Compound, System, Theory, Remark, "min(a_pc, b_pc, c_pc) [Å]", Intermediate-length cell edge in the pseudocubic setting [Å], Pseudocubic long-axis length [Å]
Yb-doped tetragonal (P42/nmc) Hf0.5Zr0.5O2 with Yb on 12.5% of cation sites and compensating vacancies on 3.12% of O sites, "fully relaxed, single Hf14Zr14Yb4O62 SQS", HSE, "not checked against measurements; the tetragonal cell is distorted, and is tetragonal only on average", 5.105, 5.108, 5.139
Sc-doped monoclinic Hf0.5Zr0.5O2 (P21/c) with Sc on 12.5% of cation sites and charge-compensating vacancies on 3.12% of O sites, "ε_xx = ε_yy = 0% referred to the polar phase's (001) plane, this phase's own lowest-energy orientation, one SQS realization, Hf14Zr14Sc4O62", GGA-PBEsol, not checked against measurements, 5.038, 5.209, 5.283